DFT results

crystal & symmetry & method & remark & formation energy per atom [eV/atom] \\
\hline
CoPdB2 & Amm2, no. 38 & rMS-RPBEl & - & -0.11 \\
BaAuCdGe2 & I-4m2, no. 119 & BLYP & doubtful: it includes the strain energy of another functional's geometry & -0.38 \\
Sc2Zr3N4 & P-3m1 & WC & - & -2.06 \\
Be2Si2P3As & C2, no. 5 & GGA-PBEsol & - & -0.33 \\
Li2LaAlO4 & I-42m & optB88-vdW & - & -3.05 \\
ZnCdSn3O8 & Cm & r2SCAN meta-GGA & - & -1.66 \\
BaHgO2 & P63/mmc & HSE06 hybrid DFT & - & -1.66 \\
Y4Te3SeS3 & C2, no. 5 & r²SCAN+SOC & - & -1.96 \\
stannite Cu2CoSnSe4 & - & SCAN+rVV10 & doubtful: it includes the strain energy of another functional's geometry & -0.29 \\
W2NbIr & Ama2, no. 40 & r2SCAN meta-GGA & - & -0.16 \\
PbCu2O3 & Cmmm, no. 65 & r²SCAN+rVV10 & doubtful: it includes the strain energy of another functional's geometry & -0.87 \\
LaTi2MgC & P4/mmm, no. 123 & r2SCAN meta-GGA & - & -0.04 \\
CdGdPtGe2 & I-4m2, no. 119 & HSE06 hybrid DFT & - & -0.64 \\
LaHF2 & R3m, no. 160 & r²SCAN+D3(BJ) & - & -3.12 \\
SiSn & Pnnm, no. 58 & r2SCAN meta-GGA & - & 0.13 \\
RhClBr2 & C2/m & rVV10 & - & -0.77 \\
Zr5In & Cmmm, no. 65 & PET-OMat-S (machine-learned potential) & - & -0.15 \\
TiAgAl5 & P4/mmm & r2SCAN meta-GGA & - & -0.13 \\
CoNiAgIr & Pmm2 & GGA-PBEsol & - & 0.34 \\
MgZn4SSe4 & I-4m2, no. 119 & r2SCAN meta-GGA & - & -0.99 \\
CuHg2InSe4 & I-4, no. 82 & GGA-PBEsol & - & -0.31 \\
Ta2Nb2As5P3 & P1, no. 1 & rev-vdW-DF2 & doubtful: it includes the strain energy of another functional's geometry & -0.57 \\
Nb3ZrS5Te3 & P3m1, no. 156 & r2SCAN meta-GGA & doubtful: it includes the strain energy of another functional's geometry & -1.03 \\
Al2PSb & Cm, no. 8 & GGA-PBEsol & - & -0.30 \\
ScFeO3 & Amm2, no. 38 & GGA-PBEsol & not the ground state & -2.35 \\
Zn3Se2Te & Imm2, no. 44 & DFT-LDA & - & -0.56 \\
HfNiCuIn & F-43m, no. 216 & r2SCAN meta-GGA & - & -0.34 \\
RbZnScBr6 & P312 & r2SCAN meta-GGA & - & -1.77 \\
Ti3Ru2Cu & P4/mmm, no. 123 & OFR2 & doubtful: it includes the strain energy of another functional's geometry & -0.53 \\
Y2S & P4/nmm, no. 129 & DFT-LDA & - & -1.49 \\
Ca3FeNb2O9 & P-3m1 & MS0 & doubtful: it includes the strain energy of another functional's geometry & -2.75 \\
CuSn5 & Cmmm, no. 65 & GGA-PBEsol & - & 0.06 \\